HSE06 hybrid DFT predicts that a (010)-oriented CoTa surface [Cmcm, no. 63] (4.1 Å film) has a calculated band gap of 0.00 eV.
GGA-PBEsol predicts that the (010) surface of YAsSe [Pnma] (7.7 Å film) has a calculated band gap of 0.24 eV.
vdW-DF-cx predicts that AgP2F12 [P-1] has a calculated band gap of 0.00 eV.
HSE06 hybrid DFT predicts that a (010)-oriented Ta2ZrC3 surface [C2/c, no. 15] (14.3 Å film) has a calculated band gap of 0.00 eV.
HSE06 hybrid DFT predicts that a (110)-oriented AgMg3Ba4 surface [P4/mmm, no. 123] (11.9 Å film) has a calculated band gap of 0.00 eV.
HSE03 gives Ga2Ta3N [P4132, no. 213] a calculated band gap of 0.00 eV.
HSE06 hybrid DFT gives Mo2As3 [C2/m] a calculated band gap of 0.00 eV.
HSE06 hybrid DFT predicts that the (10-10) surface of Pt3GeBi5 [P31m] (5.7 Å film) has a calculated band gap of 0.00 eV.